1. ZrTiO$_{4}$ (zirconium titanate) (C2/m, no. 12), (001)-oriented surface, 14.5 Å film: rigid-ion Morse (force field) surface energy γ 1.78 J/m2
2. Cs6O2ICl (P-6m2), (11-20) surface, 12.2 Å film: MACE-MPA-0 (machine-learned potential) surface energy γ 0.08 J/m2
3. Hf1 N3 Ti2 (001) surface (Immm, no. 71), 18.3 Å film: GGA-PBEsol surface energy γ 2.98 J/m2
4. 3R-copper indium oxide (10$\bar{1}$0) surface, 3.8 Å film: GGA-PBEsol surface energy γ 1.16 J/m2